When Cr4OF11 in P-1, No. 2 is calculated with r²SCAN+U, the average atomic basin volume of chromium from Bader analysis is 7.3 Å3, the average atomic basin volume of oxygen from Bader analysis is 13.2 Å3 and the average atomic basin volume of fluorine from Bader analysis is 12.8 Å3.

We ran DFT (r2SCAN) on TiFe3 in Fm-3m and found that its average atomic basin volume of titanium from Bader analysis is 9.6 Å3 and its average atomic basin volume of iron from Bader analysis is 13.4 Å3.

We ran DFT (r2SCAN) on Mg2IrGa6 in P-3m1, No. 164 and found that its average atomic basin volume of magnesium from Bader analysis is 6.7 Å3, its average atomic basin volume of iridium from Bader analysis is 29.6 Å3 and its average atomic basin volume of gallium from Bader analysis is 18.5 Å3.

We ran r²SCAN+rVV10 on Rb2K3NpS6 in C2/m and found that its average atomic basin volume of rubidium from Bader analysis is 27.6 Å3, its average atomic basin volume of potassium from Bader analysis is 22.9 Å3, its average atomic basin volume of neptunium from Bader analysis is 16.8 Å3 and its average atomic basin volume of sulfur from Bader analysis is 36.2 Å3.

When Cu6NbVSe8 in P-42m is calculated with DFT (r2SCAN), the average atomic basin volume of copper from Bader analysis is 14.8 Å3, the average atomic basin volume of niobium from Bader analysis is 14.0 Å3, the average atomic basin volume of vanadium from Bader analysis is 10.2 Å3 and the average atomic basin volume of selenium from Bader analysis is 30.3 Å3.

When Hg2TaF6 in Cmmm, No. 65 is calculated with r²SCAN+rVV10, the average atomic basin volume of mercury from Bader analysis is 25.8 Å3, the average atomic basin volume of tantalum from Bader analysis is 8.6 Å3 and the average atomic basin volume of fluorine from Bader analysis is 14.6 Å3.

When Na2H2P2O7·6H2O in C2/c, No. 15 is calculated with r²SCAN+rVV10, the average atomic basin volume of sodium from Bader analysis is 8.2 Å3, the average atomic basin volume of hydrogen from Bader analysis is 1.7 Å3, the average atomic basin volume of phosphorus from Bader analysis is 2.9 Å3 and the average atomic basin volume of oxygen from Bader analysis is 17.7 Å3.

We ran DFT (r2SCAN) on Ti2RhPdGa2 in P-6m2, No. 187 and found that its average atomic basin volume of titanium from Bader analysis is 10.7 Å3, its average atomic basin volume of rhodium from Bader analysis is 19.7 Å3, its average atomic basin volume of palladium from Bader analysis is 19.1 Å3 and its average atomic basin volume of gallium from Bader analysis is 14.2 Å3.

We ran DFT (r2SCAN) on V2RhIr in P4/mmm, No. 123 and found that its average atomic basin volume of vanadium from Bader analysis is 9.5 Å3, its average atomic basin volume of rhodium from Bader analysis is 16.4 Å3 and its average atomic basin volume of iridium from Bader analysis is 19.0 Å3.

When VAlGe in Fdd2 is calculated with DFT (r2SCAN), the average atomic basin volume of vanadium from Bader analysis is 12.5 Å3, the average atomic basin volume of aluminum from Bader analysis is 10.6 Å3 and the average atomic basin volume of germanium from Bader analysis is 20.5 Å3.

We ran DFT (r2SCAN) on Hf2Ni3AuAl2 in P3m1, No. 156 and found that its average atomic basin volume of hafnium from Bader analysis is 13.6 Å3, its average atomic basin volume of nickel from Bader analysis is 17.9 Å3, its average atomic basin volume of gold from Bader analysis is 25.2 Å3 and its average atomic basin volume of aluminum from Bader analysis is 7.7 Å3.

We ran r²SCAN+U on CaCoF4 in I4_1/a, No. 88 and found that its average atomic basin volume of calcium from Bader analysis is 11.1 Å3, its average atomic basin volume of cobalt from Bader analysis is 10.1 Å3 and its average atomic basin volume of fluorine from Bader analysis is 13.5 Å3.